amorphous mixed oxide of indium, gallium and zinc in the atomic proportions 3:1:2, In atom (neighbours O at 2.04, 2.08, 2.19 and 2.20 Å; nearest metal Zn at 3.01 Å; 1.9 Å from the defect) with the most spin in its sphere at an O vacancy (charge +1; the missing O was bonded to 4 In; nearest metals In at 1.9 Å, In at 2.2 Å, In at 2.3 Å, In at 2.4 Å and Ga at 3.4 Å)
functional: DFT (r2SCAN)
remark: not checked against measurements; a learned potential made the glass; it may ionize in a larger cell; this method's Ga and In couplings were 30 to 70% too small in two measured radicals; the isotropic part lacks core polarization
isotropic part of the ¹¹⁵In hyperfine tensor: 2641 MHz
A$_{min}$(¹¹⁵In) (hyperfine principal value of smallest magnitude): 2568 MHz
principal value of A(¹¹⁵In) with the second-largest magnitude: 2570 MHz
¹¹⁵In A-tensor principal value (largest by absolute value): 2786 MHz

amorphous In-Ga-Zn oxide (In:Ga:Zn = 2:1:2), In atom (neighbours O at 2.10, 2.12, 2.13, 2.20, 2.21 and 2.60 Å; nearest metal Ga at 2.92 Å; 4.95 Å from the defect) at an O vacancy (charge +1; the missing O was bonded to 1 In, 1 Ga and 1 Zn; nearest metals Ga at 1.9 Å, Zn at 2.1 Å, Zn at 2.6 Å, In at 3.0 Å and Ga at 3.7 Å)
functional: DFT (r2SCAN)
remark: not checked against measurements; a learned potential made the glass; this method's Ga and In couplings were 30 to 70% too small in two measured radicals; the isotropic part lacks core polarization; this form is never the stable one in HSE06
isotropic part of the ¹¹⁵In hyperfine tensor: 104 MHz
A$_{min}$(¹¹⁵In) (hyperfine principal value of smallest magnitude): 97.0 MHz
principal value of A(¹¹⁵In) with the second-largest magnitude: 97.0 MHz
¹¹⁵In A-tensor principal value (largest by absolute value): 117 MHz

amorphous mixed oxide of indium, gallium and zinc in the atomic proportions 2:3:1, In atom (neighbours O at 2.12, 2.16, 2.20, 2.27 and 2.45 Å; nearest metal Ga at 3.15 Å; 2.01 Å from the defect) with the most spin in its sphere at an O vacancy (charge +1; the missing O was bonded to 2 In and 2 Ga; nearest metals In at 2.0 Å, In at 2.4 Å, Ga at 2.4 Å, Ga at 2.7 Å and Zn at 3.1 Å)
functional: DFT (r2SCAN)
remark: not checked against measurements; a learned potential made the glass; it may ionize in a larger cell; this method's Ga and In couplings were 30 to 70% too small in two measured radicals; the isotropic part lacks core polarization; this form is never the stable one in HSE06
isotropic part of the ¹¹⁵In hyperfine tensor: 3098 MHz
A$_{min}$(¹¹⁵In) (hyperfine principal value of smallest magnitude): 3032 MHz
principal value of A(¹¹⁵In) with the second-largest magnitude: 3036 MHz
¹¹⁵In A-tensor principal value (largest by absolute value): 3226 MHz

amorphous mixed oxide of indium, gallium and zinc in the atomic proportions 1:2:1, In atom (neighbours O at 2.05, 2.14, 2.15, 2.18 and 2.35 Å; nearest metal Zn at 2.98 Å; 7.22 Å from the defect) at an O vacancy holding one H (charge 0; as H on metal; the missing O was bonded to 1 In, 1 Ga and 1 Zn; nearest metals In at 2.0 Å, Zn at 2.1 Å, Ga at 2.5 Å, Ga at 3.2 Å and Zn at 3.5 Å)
functional: DFT (r2SCAN)
remark: not checked against measurements; a learned potential made the glass; this method's Ga and In couplings were 30 to 70% too small in two measured radicals; the isotropic part lacks core polarization; this form is never the stable one in HSE06
isotropic part of the ¹¹⁵In hyperfine tensor: 30.6 MHz
A$_{min}$(¹¹⁵In) (hyperfine principal value of smallest magnitude): 29.5 MHz
principal value of A(¹¹⁵In) with the second-largest magnitude: 29.6 MHz
¹¹⁵In A-tensor principal value (largest by absolute value): 32.8 MHz

amorphous mixed oxide of indium, gallium and zinc in the atomic proportions 2:1:1, In atom (neighbours O at 2.11, 2.15, 2.16, 2.18, 2.23 and 2.33 Å; nearest metal In at 3.07 Å; 3.88 Å from the defect) at an O vacancy (charge +1; the missing O was bonded to 2 In and 2 Zn; nearest metals In at 2.1 Å, Zn at 2.2 Å, In at 2.3 Å, Zn at 2.5 Å and Zn at 3.5 Å)
functional: HSE06 on r²SCAN geometries
remark: not checked against measurements; a learned potential made the glass; it may ionize in a larger cell; this method's Ga and In couplings were 30 to 70% too small in two measured radicals; the isotropic part lacks core polarization; this form is never the stable one in HSE06
isotropic part of the ¹¹⁵In hyperfine tensor: 72.7 MHz
A$_{min}$(¹¹⁵In) (hyperfine principal value of smallest magnitude): 72.3 MHz
principal value of A(¹¹⁵In) with the second-largest magnitude: 72.6 MHz
¹¹⁵In A-tensor principal value (largest by absolute value): 73.2 MHz

amorphous InGaZnO4 (cooled at 270 K/ps), In atom (neighbours O at 2.06, 2.15, 2.15, 2.15 and 2.23 Å; nearest metal Zn at 3.01 Å; 2.72 Å from the defect) at interstitial H (charge 0; as H on metal; nearest metals Zn at 1.8 Å, In at 2.1 Å, In at 2.7 Å, Ga at 3.2 Å and In at 3.5 Å)
functional: HSE06 on r²SCAN geometries
remark: a learned potential made the glass; the structure isn't a minimum in HSE06; this method's Ga and In couplings were 30 to 70% too small in two measured radicals; the isotropic part lacks core polarization; this form is never the stable one in HSE06
isotropic part of the ¹¹⁵In hyperfine tensor: -67.8 MHz
A$_{min}$(¹¹⁵In) (hyperfine principal value of smallest magnitude): -65.8 MHz
principal value of A(¹¹⁵In) with the second-largest magnitude: -67.3 MHz
¹¹⁵In A-tensor principal value (largest by absolute value): -70.4 MHz

amorphous In-Ga-Zn oxide (In:Ga:Zn = 1:3:2), In atom (neighbours O at 2.04, 2.13, 2.15 and 2.52 Å; nearest metal Ga at 2.92 Å; 2.04 Å from the defect) with the most spin in its sphere at an O vacancy (charge +1; the missing O was bonded to 2 In, 1 Ga and 1 Zn; nearest metals In at 2.0 Å, In at 2.0 Å, Ga at 2.2 Å, Zn at 2.5 Å and Zn at 3.6 Å)
functional: HSE06 on r²SCAN geometries
remark: not checked against measurements; a learned potential made the glass; this method's Ga and In couplings were 30 to 70% too small in two measured radicals; the isotropic part lacks core polarization; this form is never the stable one in HSE06
isotropic part of the ¹¹⁵In hyperfine tensor: 4021 MHz
A$_{min}$(¹¹⁵In) (hyperfine principal value of smallest magnitude): 3941 MHz
principal value of A(¹¹⁵In) with the second-largest magnitude: 3946 MHz
¹¹⁵In A-tensor principal value (largest by absolute value): 4176 MHz

amorphous mixed oxide of indium, gallium and zinc in the atomic proportions 4:1:1, In atom (neighbours O at 2.09, 2.10, 2.16, 2.17 and 2.18 Å; nearest metal Zn at 2.94 Å; 3.63 Å from the defect) at interstitial H (charge 0; as H on metal; nearest metals Zn at 1.7 Å, In at 2.5 Å, In at 2.7 Å, Zn at 2.9 Å and In at 3.1 Å)
functional: LAK on r²SCAN geometries
remark: a learned potential made the glass; the structure isn't a minimum in HSE06; the isotropic part lacks core polarization; this form is never the stable one in HSE06
isotropic part of the ¹¹⁵In hyperfine tensor: -41.9 MHz
A$_{min}$(¹¹⁵In) (hyperfine principal value of smallest magnitude): -40.6 MHz
principal value of A(¹¹⁵In) with the second-largest magnitude: -41.6 MHz
¹¹⁵In A-tensor principal value (largest by absolute value): -43.4 MHz

amorphous indium gallium oxide with an atomic In:Ga ratio of 1:1, In atom (neighbours O at 2.04, 2.16, 2.16 and 2.17 Å; nearest metal Ga at 3.41 Å; 2.03 Å from the defect) at an O vacancy (charge +1; the missing O was bonded to 3 In; nearest metals In at 2.0 Å, In at 2.0 Å, In at 2.4 Å, Ga at 3.2 Å and In at 3.5 Å)
functional: LAK on r²SCAN geometries
remark: not checked against measurements; a learned potential made the glass; the isotropic part lacks core polarization; this form is never the stable one in HSE06
isotropic part of the ¹¹⁵In hyperfine tensor: 1311 MHz
A$_{min}$(¹¹⁵In) (hyperfine principal value of smallest magnitude): 1273 MHz
principal value of A(¹¹⁵In) with the second-largest magnitude: 1280 MHz
¹¹⁵In A-tensor principal value (largest by absolute value): 1379 MHz

amorphous In2O3, In atom (neighbours O at 2.12, 2.18, 2.21 and 2.21 Å; H at 1.80 Å; nearest metal In at 3.26 Å; 1.8 Å from the defect) at an O vacancy holding one H (charge 0; as H on metal; the missing O was bonded to 3 In; nearest metals In at 2.1 Å, In at 2.5 Å, In at 2.5 Å, In at 3.3 Å and In at 3.6 Å)
functional: LAK on r²SCAN geometries
remark: not checked against measurements; a learned potential made the glass; it may ionize in a larger cell; the isotropic part lacks core polarization; this form is never the stable one in HSE06
isotropic part of the ¹¹⁵In hyperfine tensor: 412 MHz
A$_{min}$(¹¹⁵In) (hyperfine principal value of smallest magnitude): 394 MHz
principal value of A(¹¹⁵In) with the second-largest magnitude: 394 MHz
¹¹⁵In A-tensor principal value (largest by absolute value): 447 MHz

amorphous mixed oxide of indium, gallium and zinc in the atomic proportions 1:1:2, In atom (neighbours O at 2.13, 2.22, 2.24, 2.42 and 2.43 Å; H at 1.88 Å; nearest metal Zn at 3.10 Å; 1.88 Å from the defect) at an O vacancy holding one H (charge 0; as H on metal; the missing O was bonded to 2 In and 2 Zn; nearest metals In at 1.9 Å, Zn at 2.0 Å, Zn at 2.2 Å, In at 2.7 Å and Zn at 3.5 Å)
functional: DFT (r2SCAN)
remark: not checked against measurements; a learned potential made the glass; this method's Ga and In couplings were 30 to 70% too small in two measured radicals; the isotropic part lacks core polarization; this form is never the stable one in HSE06
isotropic part of the ¹¹⁵In hyperfine tensor: 242 MHz
A$_{min}$(¹¹⁵In) (hyperfine principal value of smallest magnitude): 234 MHz
principal value of A(¹¹⁵In) with the second-largest magnitude: 234 MHz
¹¹⁵In A-tensor principal value (largest by absolute value): 259 MHz

amorphous indium zinc oxide with an atomic In:Zn ratio of 1:3, In atom (neighbours O at 2.09, 2.13, 2.14, 2.16 and 2.22 Å; nearest metal Zn at 2.96 Å; 4.01 Å from the defect) at interstitial H (charge 0; as H on metal; nearest metals Zn at 1.7 Å, Zn at 2.0 Å, Zn at 2.2 Å, Zn at 2.7 Å and Zn at 2.8 Å)
functional: DFT (r2SCAN)
remark: a learned potential made the glass; the structure isn't a minimum in HSE06; this method's Ga and In couplings were 30 to 70% too small in two measured radicals; the isotropic part lacks core polarization; this form is never the stable one in HSE06
isotropic part of the ¹¹⁵In hyperfine tensor: -42.1 MHz
A$_{min}$(¹¹⁵In) (hyperfine principal value of smallest magnitude): -38.5 MHz
principal value of A(¹¹⁵In) with the second-largest magnitude: -43.8 MHz
¹¹⁵In A-tensor principal value (largest by absolute value): -44.1 MHz

amorphous In-Ga-Zn oxide (In:Ga:Zn = 3:1:1), In atom (neighbours O at 2.05, 2.12, 2.18 and 2.19 Å; H at 1.72 Å; nearest metal In at 3.02 Å; 1.72 Å from the defect) at an O vacancy holding one H (charge 0; as H on metal; the missing O was bonded to 3 In and 1 Ga; nearest metals Ga at 1.6 Å, In at 2.3 Å, In at 2.5 Å, In at 3.6 Å and Ga at 3.8 Å)
functional: LAK on r²SCAN geometries
remark: not checked against measurements; a learned potential made the glass; it may ionize in a larger cell; the isotropic part lacks core polarization; this form is never the stable one in HSE06
isotropic part of the ¹¹⁵In hyperfine tensor: -161 MHz
A$_{min}$(¹¹⁵In) (hyperfine principal value of smallest magnitude): -146 MHz
principal value of A(¹¹⁵In) with the second-largest magnitude: -166 MHz
¹¹⁵In A-tensor principal value (largest by absolute value): -170 MHz

amorphous indium zinc oxide with an atomic In:Zn ratio of 1:2, In atom (neighbours O at 2.10, 2.10, 2.10 and 2.26 Å; nearest metal Zn at 2.89 Å; 1.81 Å from the defect) with the most spin in its sphere at an O vacancy (charge +1; the missing O was bonded to 1 In and 3 Zn; nearest metals Zn at 1.7 Å, In at 1.8 Å, Zn at 2.2 Å, Zn at 2.7 Å and In at 3.2 Å)
functional: DFT (r2SCAN)
remark: not checked against measurements; a learned potential made the glass; it may ionize in a larger cell; this method's Ga and In couplings were 30 to 70% too small in two measured radicals; the isotropic part lacks core polarization; this form is never the stable one in HSE06
isotropic part of the ¹¹⁵In hyperfine tensor: 1826 MHz
A$_{min}$(¹¹⁵In) (hyperfine principal value of smallest magnitude): 1781 MHz
principal value of A(¹¹⁵In) with the second-largest magnitude: 1781 MHz
¹¹⁵In A-tensor principal value (largest by absolute value): 1916 MHz

amorphous mixed oxide of indium, gallium and zinc in the atomic proportions 5:1:6, In atom (neighbours O at 2.10, 2.13, 2.15 and 2.17 Å; nearest metal Zn at 3.01 Å; 2.05 Å from the defect) with the most spin in its sphere at an O vacancy (charge +1; the missing O was bonded to 1 In and 3 Zn; nearest metals Zn at 1.8 Å, In at 2.0 Å, Zn at 2.5 Å, Zn at 2.8 Å and Zn at 3.7 Å)
functional: HSE06 on r²SCAN geometries
remark: not checked against measurements; a learned potential made the glass; it may ionize in a larger cell; this method's Ga and In couplings were 30 to 70% too small in two measured radicals; the isotropic part lacks core polarization; this form is never the stable one in HSE06
isotropic part of the ¹¹⁵In hyperfine tensor: 2934 MHz
A$_{min}$(¹¹⁵In) (hyperfine principal value of smallest magnitude): 2851 MHz
principal value of A(¹¹⁵In) with the second-largest magnitude: 2858 MHz
¹¹⁵In A-tensor principal value (largest by absolute value): 3092 MHz

amorphous mixed oxide of indium, gallium and zinc in the atomic proportions 1:4:1, In atom (neighbours O at 2.13, 2.29, 2.31 and 2.32 Å; nearest metal Ga at 3.14 Å; 1.23 Å from the defect) with the most spin in its sphere at an O vacancy (charge +1; the missing O was bonded to 1 In and 2 Ga; nearest metals In at 1.2 Å, Ga at 2.6 Å, Ga at 3.1 Å, Ga at 3.3 Å and Zn at 3.4 Å)
functional: HSE06 on r²SCAN geometries
remark: not checked against measurements; a learned potential made the glass; this method's Ga and In couplings were 30 to 70% too small in two measured radicals; the isotropic part lacks core polarization; this form is never the stable one in HSE06
isotropic part of the ¹¹⁵In hyperfine tensor: 8652 MHz
A$_{min}$(¹¹⁵In) (hyperfine principal value of smallest magnitude): 8568 MHz
principal value of A(¹¹⁵In) with the second-largest magnitude: 8575 MHz
¹¹⁵In A-tensor principal value (largest by absolute value): 8813 MHz

amorphous indium gallium oxide with an atomic In:Ga ratio of 1:5, In atom (neighbours O at 2.06, 2.11, 2.14, 2.14, 2.41 and 2.52 Å; nearest metal Ga at 2.92 Å; 3.45 Å from the defect) at interstitial H (charge 0; as H on metal; nearest metals Ga at 2.2 Å, Ga at 2.9 Å, In at 3.1 Å, Ga at 3.3 Å and Ga at 3.3 Å)
functional: LAK on r²SCAN geometries
remark: a learned potential made the glass; the structure isn't a minimum in HSE06; the isotropic part lacks core polarization; this form is never the stable one in HSE06
isotropic part of the ¹¹⁵In hyperfine tensor: -15.3 MHz
A$_{min}$(¹¹⁵In) (hyperfine principal value of smallest magnitude): -14.5 MHz
principal value of A(¹¹⁵In) with the second-largest magnitude: -15.4 MHz
¹¹⁵In A-tensor principal value (largest by absolute value): -16.0 MHz

amorphous indium zinc oxide with an atomic In:Zn ratio of 5:1, In atom (neighbours O at 2.05, 2.21, 2.23, 2.23, 2.33 and 2.52 Å; nearest metal In at 3.11 Å; 6.82 Å from the defect) at an O vacancy holding one H (charge 0; as H on metal; the missing O was bonded to 3 In and 1 Zn; nearest metals Zn at 2.1 Å, In at 2.1 Å, In at 2.2 Å, In at 2.4 Å and In at 3.4 Å)
functional: LAK on r²SCAN geometries
remark: not checked against measurements; a learned potential made the glass; it may ionize in a larger cell; the isotropic part lacks core polarization; this form is never the stable one in HSE06
isotropic part of the ¹¹⁵In hyperfine tensor: 54.6 MHz
A$_{min}$(¹¹⁵In) (hyperfine principal value of smallest magnitude): 52.3 MHz
principal value of A(¹¹⁵In) with the second-largest magnitude: 53.0 MHz
¹¹⁵In A-tensor principal value (largest by absolute value): 58.5 MHz

amorphous mixed oxide of indium, gallium and zinc in the atomic proportions 4:2:3, In atom (neighbours O at 2.06, 2.07, 2.23 and 2.26 Å; nearest metal In at 2.89 Å; 2.14 Å from the defect) with the most spin in its sphere at an O vacancy (charge +1; the missing O was bonded to 3 In; nearest metals In at 2.1 Å, In at 2.1 Å, In at 2.5 Å, Zn at 2.9 Å and In at 3.3 Å)
functional: DFT (r2SCAN)
remark: not checked against measurements; a learned potential made the glass; it may ionize in a larger cell; this method's Ga and In couplings were 30 to 70% too small in two measured radicals; the isotropic part lacks core polarization; this form is never the stable one in HSE06
isotropic part of the ¹¹⁵In hyperfine tensor: 1911 MHz
A$_{min}$(¹¹⁵In) (hyperfine principal value of smallest magnitude): 1872 MHz
principal value of A(¹¹⁵In) with the second-largest magnitude: 1880 MHz
¹¹⁵In A-tensor principal value (largest by absolute value): 1980 MHz

amorphous indium gallium oxide with an atomic In:Ga ratio of 1:2, In atom (neighbours O at 2.06, 2.09, 2.10, 2.14 and 2.22 Å; nearest metal Ga at 3.13 Å; 2.52 Å from the defect) at interstitial H (charge 0; as H on metal; nearest metals Ga at 2.1 Å, Ga at 2.5 Å, In at 2.5 Å, Ga at 2.6 Å and Ga at 3.1 Å)
functional: HSE06 on r²SCAN geometries
remark: a learned potential made the glass; this method's Ga and In couplings were 30 to 70% too small in two measured radicals; the isotropic part lacks core polarization; this form is never the stable one in HSE06
isotropic part of the ¹¹⁵In hyperfine tensor: -96.0 MHz
A$_{min}$(¹¹⁵In) (hyperfine principal value of smallest magnitude): -94.0 MHz
principal value of A(¹¹⁵In) with the second-largest magnitude: -96.0 MHz
¹¹⁵In A-tensor principal value (largest by absolute value): -97.0 MHz

amorphous mixed oxide of indium, gallium and zinc in the atomic proportions 2:1:3, In atom (neighbours O at 2.08, 2.13, 2.13, 2.15 and 2.33 Å; nearest metal Zn at 2.99 Å; 5.32 Å from the defect) at an O vacancy (charge +1; the missing O was bonded to 2 In, 1 Ga and 1 Zn; nearest metals In at 1.9 Å, Zn at 2.2 Å, Ga at 2.3 Å, In at 2.8 Å and Zn at 3.7 Å)
functional: DFT (r2SCAN)
remark: not checked against measurements; a learned potential made the glass; this method's Ga and In couplings were 30 to 70% too small in two measured radicals; the isotropic part lacks core polarization; this form is never the stable one in HSE06
isotropic part of the ¹¹⁵In hyperfine tensor: 51.4 MHz
A$_{min}$(¹¹⁵In) (hyperfine principal value of smallest magnitude): 50.3 MHz
principal value of A(¹¹⁵In) with the second-largest magnitude: 50.4 MHz
¹¹⁵In A-tensor principal value (largest by absolute value): 53.5 MHz

amorphous indium zinc oxide with an atomic In:Zn ratio of 1:5, In atom (neighbours O at 2.04, 2.09, 2.11, 2.26 and 2.28 Å; nearest metal Zn at 3.05 Å; 4.78 Å from the defect) at an O vacancy holding two H (charge +1; as two H on metals; the missing O was bonded to 4 Zn; nearest metals Zn at 1.8 Å, Zn at 1.9 Å, Zn at 2.3 Å, Zn at 2.4 Å and Zn at 3.1 Å)
functional: DFT (r2SCAN)
remark: a learned potential made the glass; the structure isn't a minimum in HSE06; this method's Ga and In couplings were 30 to 70% too small in two measured radicals; the isotropic part lacks core polarization; this form is never the stable one in HSE06
isotropic part of the ¹¹⁵In hyperfine tensor: -44.7 MHz
A$_{min}$(¹¹⁵In) (hyperfine principal value of smallest magnitude): -42.8 MHz
principal value of A(¹¹⁵In) with the second-largest magnitude: -45.3 MHz
¹¹⁵In A-tensor principal value (largest by absolute value): -46.1 MHz

amorphous In-Ga oxide (In:Ga = 2:1), In atom (neighbours O at 2.06, 2.12 and 2.12 Å; nearest metal In at 3.26 Å; 3.37 Å from the defect) with the most spin in its sphere at an O vacancy holding one H (charge 0; as H on metal; the missing O was bonded to 2 In and 1 Ga; nearest metals Ga at 1.9 Å, In at 2.2 Å, In at 2.3 Å, In at 3.4 Å and In at 3.5 Å)
functional: HSE06 on r²SCAN geometries
remark: not checked against measurements; a learned potential made the glass; this method's Ga and In couplings were 30 to 70% too small in two measured radicals; the isotropic part lacks core polarization; this form is never the stable one in HSE06
isotropic part of the ¹¹⁵In hyperfine tensor: 5544 MHz
A$_{min}$(¹¹⁵In) (hyperfine principal value of smallest magnitude): 5441 MHz
principal value of A(¹¹⁵In) with the second-largest magnitude: 5447 MHz
¹¹⁵In A-tensor principal value (largest by absolute value): 5745 MHz

amorphous mixed oxide of indium, gallium and zinc in the atomic proportions 5:1:3, In atom (neighbours O at 2.13, 2.18, 2.19, 2.20 and 2.60 Å; nearest metal Zn at 3.06 Å; 2.04 Å from the defect) with the most spin in its sphere at an O vacancy holding one H (charge 0; as H on metal; the missing O was bonded to 2 In, 1 Ga and 1 Zn; nearest metals In at 2.0 Å, In at 2.0 Å, In at 2.6 Å, In at 3.3 Å and Ga at 3.5 Å)
functional: DFT (r2SCAN)
remark: not checked against measurements; a learned potential made the glass; the structure isn't a minimum in HSE06; it may ionize in a larger cell; this method's Ga and In couplings were 30 to 70% too small in two measured radicals; the isotropic part lacks core polarization; this form is never the stable one in HSE06
isotropic part of the ¹¹⁵In hyperfine tensor: 2819 MHz
A$_{min}$(¹¹⁵In) (hyperfine principal value of smallest magnitude): 2772 MHz
principal value of A(¹¹⁵In) with the second-largest magnitude: 2773 MHz
¹¹⁵In A-tensor principal value (largest by absolute value): 2913 MHz